First-principles data

aqueous Si–N bond cleavage in Si(NH2)2(OH)-NH2 (Si3N4 cluster model) by H2O with the assistance of H3PO4, associative attack at 1 molar etchant, with 3 more water molecules included explicitly by ωB97M-V/C-PCM//B3LYP-D4 (remark: this method missed its lab check; in ωB97M-V/SMD it lies below a neighboring minimum, so is no barrier from that side) → Gibbs energy of the second transition state relative to the separated reactants (2 H transfers, 25 °C) -1.1 kJ/mol